formula & space group & system & theory & result \\
\hline
trigonal HfSeTe & P3m1 & at p = 1.5 GPa & MS2 & density of states within about 0.2 eV of the Fermi level 0.175 states/eV per atom; mean Fermi velocity 3.546 10⁵ m/s \\
monoclinic SnHgCu$_2$Se$_3$Te & Cm & -0.5% (010) biaxial strain & r2SCAN+D3(BJ)-ATM & density of states within about 0.2 eV of the Fermi level 0.054 states/eV per atom; energy relative to the unstrained cell 0.397 meV/atom; mean in-plane stress, positive in tension -0.487 GPa \\
tetragonal Pb$_4$CGe$_3$ & P-4m2 & -1.5% (001) biaxial strain & DFT-r2SCAN & density of states within about 0.2 eV of the Fermi level 0.223 states/eV per atom; energy relative to the unstrained cell 2.594 meV/atom; mean in-plane stress, positive in tension -1.040 GPa \\
Y2PdAg & Fm-3m & - & WC & density of states within about 0.2 eV of the Fermi level 0.718 states/eV per atom; mean Fermi velocity 5.124 10⁵ m/s \\
tetragonal Pt$_3$RhHf$_2$ & P4mm & cell parameters taken from Hf$_2$RhAu$_3$ & DFT (LDA) & density of states within about 0.2 eV of the Fermi level 1.013 states/eV per atom \\
TaMoS3Te & P3m1 & - & DFT (LDA) & density of states within about 0.2 eV of the Fermi level 0.761 states/eV per atom; largest spin moment on one atom 0.000 μB \\
tetragonal AlAuTa$_2$ & P4/mmm & - & OFR2 & density of states within about 0.2 eV of the Fermi level 0.528 states/eV per atom; mean Fermi velocity 4.142 10⁵ m/s \\
tetragonal Pt$_2$Ti$_2$Sr & I4/mmm & cell parameters taken from SrZr$_2$Pt$_2$ & DFT-HSE06 & density of states within about 0.2 eV of the Fermi level 0.587 states/eV per atom \\
rhombohedral RhPbCl$_6$ & R-3m & cell parameters taken from BaRhCl$_6$ & AM05 & density of states within about 0.2 eV of the Fermi level 0.858 states/eV per atom; spin polarisation near the Fermi level -28.49 %; largest spin moment on one atom 0.385 μB \\
trigonal Ag$_2$IrMg$_6$ & P-3m1 & - & BEEF-vdW & density of states within about 0.2 eV of the Fermi level 0.390 states/eV per atom \\
orthorhombic Pd$_5$Ta & Cmmm & +0.8% (010) biaxial strain & WC & density of states within about 0.2 eV of the Fermi level 0.530 states/eV per atom \\
orthorhombic Ir$_4$Ti$_3$HfY$_2$ & C222 & uniaxial strain ∥ [100]: -1.6% & DFT-HSE06 & density of states within about 0.2 eV of the Fermi level 0.765 states/eV per atom; energy relative to the unstrained cell 2.664 meV/atom; uniaxial stress, positive in tension -2.498 GPa \\